DFT results

ZrPdPt7 (space group Fmm2, orthorhombic)
functional: DFT (LDA)
remark: doubtful: it includes the strain energy of another functional's geometry
energy of mixing from ZrPt8 and ZrPd8 in the I4/mmm structure: -10.13 meV/atom